Compound	Space group	Case	Functional	Remark	Electronic density of states near the Fermi level (within about 0.2 eV) [states/eV per atom]
Co1 Ta5 (100) surface	C2/m	9.6 Å slab	HSE06	doubtful: the cells may be in different spin or electronic states, so their differences needn't come from the stated change	0.586